First-principles data

SiO2 (amorphous, ordinary density, from bond switching), one HF molecule, at one cell's bottleneck, in a ring of 8 Si and 8 O atoms, centred 2.02 Å from the nearest atom of the undisturbed glass, closest contact H to O 1.50 Å by r2SCAN+rVV10 (remark: not checked against measurements; the glass is a bond-switching model) -> energy barrier for permeation from the gas phase to the highest saddle point on the most favourable path through the glass 0.21 eV, diffusion activation energy ED (maximum along the most favourable pathway through the glass, measured from the most stable site) 0.80 eV, ZPE correction to the activation energy of permeation 0.09 eV